Simulation summary

Boltzmann equation in r²SCAN+U gives MgFeGaO₄ in Imma, orthorhombic a coherence fraction κC/κL at room temperature (r2SCAN+U, BTE) of 2.45 % and a mean fractional phonon linewidth ⟨Γ/ω⟩ at room temperature from r²SCAN+U of 1.6 %. r²SCAN+rVV10 gives Be2Ge2Sb3P in C2 an E_f of 0.0 eV atom⁻¹. DFT (r2SCAN) gives a (210)-oriented Zr₃Hg surface in Pm3̄n, cubic a specific surface energy of 1.9 J/m². DFT (r2SCAN) predicts that ZnGe(SO₄)₃ in R3c, rhombohedral has an E_f of -1.5 eV atom⁻¹. r²SCAN+rVV10 gives RaIn2P2 in P63/mmc a density ρ of 6.00 g/cm³, a formation energy with respect to competing phases of 33 meV per atom and an atomisation energy per atom of 3.50 eV atom⁻¹. DFT (r2SCAN) gives CoPd2F9 in P321 an E_f of -1.6 eV atom⁻¹. r²SCAN+U gives CuFe2V3O12 in P-1 a total magnetic moment per atom of 0.0 Bohr magnetons per atom. AMSET without the carriers' screening of phonons (r²SCAN's bands fitted to HSE06's, with spin-orbit coupling) gives Cu₂Ga₂Se₃S in C2, monoclinic an AMSET-calculated hole mobility μh at 600 K of 29 cm² V⁻¹ s⁻¹, an AMSET power factor S²σ at optimal hole doping at 600 K of 23.1 μW/(cm K²), a Seebeck coefficient calculated with AMSET at 600 K and a hole concentration of 10¹⁹ cm⁻³ of 415 μV K⁻¹, a p-type zT_max at 600 K for an assumed κ_lat of 0.69, an AMSET hole mobility along the second-best axis at 600 K of 26 cm² V⁻¹ s⁻¹ and an intrinsic hole–polar-phonon scattering rate at 600 K of 74.9 per ps. r²SCAN+rVV10 predicts that a (012)-oriented Na₃Cd₂In₉ surface in Immm, orthorhombic has a specific surface energy of 0.7 J/m². HSEsol, of the electrons alone, at long wavelengths gives GaAs a birefringence of 0.000 and a refractive index of 3.292. As measured, it has a refractive index of 3.3 (zincblende, 300 K). DFT (r2SCAN) gives Sr₂Ca₂As₂O in I4/mmm, tetragonal a G of 43 GPa and an elastic modulus of 103 GPa. hybrid DFT (HSE06) predicts that NiO in Fm-3m has a computed bandgap energy of 4.6 eV. As measured, it has a band gap of 3.7 eV (rock salt). DFT (r2SCAN) gives Zr3Ni4Si4 in Immm a G of 117 GPa and an elastic modulus of 289 GPa. r²SCAN+U predicts that CaMnF₆ in R3̄, rhombohedral has a V/N of 14 Å³/atom. G0W0@r²SCAN gives CaRh2O4 in Pnma a computed minimum direct gap minus fundamental gap from G0W0, excluding exciton binding of 0.02 eV. DFT (r2SCAN) gives YCoAl2 in Cmcm a total magnetic moment per atom of 0.0 Bohr magnetons per atom.